DFT results

cubic ScNi4Ga [F-43m], neutral vacant Ga site (VGa), 24-atom cell by HISS → density of states within about 0.4 eV of the Fermi level 0.486 states/eV per atom